HfTaCN (R$\bar{3}$m) was studied in r²SCAN, where its middle principal plasma frequency normalised by the highest equals 1, its solar absorptance α$_s$ (flat surface) equals 22 %, its light transmittance τ$_v$ of a layer of thickness 10 nm under daylight illumination equals 59 %, its plasmonic quality factor −ε$_1$/ε$_2$ at 532 nm equals 1.94, its spectral reflectance at 532 nm equals 72 % and its difference in %R between polarizations (λ = 532 nm) equals 6 points.
Within r²SCAN, Ca$_4$IrIn (C2/c) is found to have a middle principal plasma frequency normalised by the highest of 0.89, a solar absorptance α$_s$ (flat surface) of 42 %, a light transmittance τ$_v$ of a layer of thickness 10 nm under daylight illumination of 42 %, a plasmonic quality factor −ε$_1$/ε$_2$ at 633 nm of 0.64, a spectral reflectance at 633 nm of 62 % and a difference in %R between polarizations (λ = 633 nm) of 5 points.